| crystal | symmetry | functional | result |
|---|---|---|---|
| Ru₅CrTi₆ | No. 71 | r2SCAN | μ_0M_s 0.087 T; Fermi-level spin polarization -59 % |
| Fe₃Mg₄Ca₄H₂₂ | No. 215 | r2SCAN | Mg quadrupolar coupling magnitude 4.49 MHz; highest ν_NQR(Mg) 1.35 MHz; Vzz at the Fe nucleus 1.90 ×10²¹ V/m²; η of the EFG at Fe 0.00 |
| Ag₄Pd₂La₃ | No. 12 | r2SCAN | abs. cross section per particle volume (small sphere in water, 400–700 nm) 23 μm²/μm³; abs. cross section per particle volume (small sphere in water, 700–1350 nm) 6.3 μm²/μm³ |
| Ga₂RuY | No. 62 | r2SCAN | real permittivity ε′ at 633 nm 7.7; dielectric loss factor ε″ at 633 nm wavelength 21 |
| HfGeSi | No. 63 | r2SCAN | Ge quadrupolar coupling magnitude 72.8 MHz; highest ν_NQR(Ge) 12.0 MHz; Vzz at the Si nucleus -4.54 ×10²¹ V/m²; η of the EFG at Si 0.04 |
| K₂ThAs₂O₈ | No. 14 | r2SCAN | conduction-band effective mass 0.57 m₀ |
| C₁₂H₁₉NO₇ | No. 4 | r2SCAN+rVV10 | H–O nearest-neighbor distance 0.98 angstrom; H–N nearest-neighbor distance 1.01 angstrom; C–H nearest-neighbor distance 1.08 angstrom; C–O nearest-neighbor distance 1.21 angstrom |
| Ta₆O | No. 12 | r2SCAN | Ta–O nearest-neighbor distance 2.06 angstrom |
| La₂YCBi | No. 123 | r2SCAN+rVV10 | resistivity–mean free path product along the worst axis 16.1 ×10⁻¹⁶ Ω m² |
| Pd3RhTe6 | R3 | r2SCAN | partial DOS of Pd 4d states at EF per eV and Pd atom 0.38; partial DOS of Rh 4d states at EF per eV and Rh atom 0.49; partial DOS of Te 5s states at EF per eV and Te atom 0.046; partial DOS of Te 5p states at EF per eV and Te atom 0.57 |
| PdMnAs | No. 11 | r2SCAN | formation enthalpy -0.34 eV per atom |
| V2CrRu | Fm-3m | r2SCAN | formation enthalpy -0.25 eV per atom |
| RhMnCa | No. 129 | r2SCAN | average QTAIM charge of Ca 1.31 e; average QTAIM charge of Mn 0.52 e; average QTAIM charge of Rh -1.83 e |
| CoMn₂Ge | No. 123 | r2SCAN | interband part of Im ε(ω) at a photon energy of 0.5 eV 27; interband part of Im ε(ω) at a photon energy of 0.75 eV 23; interband part of Im ε(ω) at a photon energy of 1 eV 25; interband part of Im ε(ω) at a photon energy of 1.25 eV 23; interband part of Im ε(ω) at a photon energy of 1.5 eV 21; interband part of Im ε(ω) at a photon energy of 2 eV 16 |
| rutile-type FeF₂ | - | HSE06 | calculated minimum direct energy gap 3.81 eV |
| Y2MnScS6 | P21/c | r2SCAN | E_hull 36 meV atom⁻¹; E_coh 5.27 eV per atom; theoretical density 3.84 g/cm^3 |